{"compound": "Sb2Se3S", "space_group": "Cm, monoclinic", "method": "LDA", "remark": "doubtful: it includes the strain energy of another functional's geometry", "formation energy from the elements [eV per atom]": -0.2}